compound; symmetry; case; functional; remark; result
Fe5Sn; C2/m; elements: metals; r²SCAN; -; lowest antisite pair formation energy 0.43 eV
Pb2VO2(SeO3)2Cl; P21; -; r²SCAN; -; net spin moment 0.00 μ_B/atom
SrCuF4; I4/mcm; -; HSE; without LO-TO splitting; highest-frequency Γ mode without LO–TO splitting 492 cm⁻¹
ScZr4N5; Immm; -; r²SCAN; -; "rigidity modulus 165 GPa; modulus of elasticity in tension 407 GPa"
Cu16Al15AsSe16S16 (021); C2; -; r²SCAN; -; surface energy 0.51 J/m2
SrLaMnTaO6; Pc; -; r²SCAN; -; "mass per unit volume 7.02 g/cm3; energy relative to competing phases -16 meV atom⁻¹; atomisation energy per atom 6.57 eV per atom"
In2SnTe; I-42d; -; the study of doping limits (r2SCAN+rVV10, against HSE06's band edges); -; "VBM-referenced Fermi energy at the hole-doping limit 0.09 eV; n-type Fermi-level pinning position below the conduction band edge -0.42 eV"
Sc3Ir4Zn (104); P4/mmm; -; r²SCAN; -; WF 4.29 eV
As3Te4; R-3m; -; r2SCAN+D4; -; net spin moment 0.00 μ_B/atom
Ti4GeN3; P63/mmc; -; r2SCAN+rVV10; -; formation energy per atom -1.69 eV per atom
In3VO6 (11-20); R-3; -; r²SCAN; -; surface energy 0.99 J/m2
TiNb2 (041); Cmcm; -; GGA-PBEsol; -; surface energy 2.24 J/m2